Simulation summary

Formula	Case	Functional	Remark	Shortest bond from adsorbate Zn to surface Mo [Å]	Shortest bond from adsorbate H to surface Mo [Å]	Shortest bond from adsorbate C to surface Mo [Å]	Shortest bond from adsorbate O to surface Mo [Å]	Zn-C bond length within the adsorbate [Å]	Longest C-C bond length within the adsorbate [Å]
acetylacetonate species Zn(C2H5)(acac) adsorbed on the (110) face of molybdenum	acac: acetylacetonate	rev-vdW-DF2	some starts fell apart, so it may be short-lived	2.72	2.04	2.26	2.04	1.98	1.52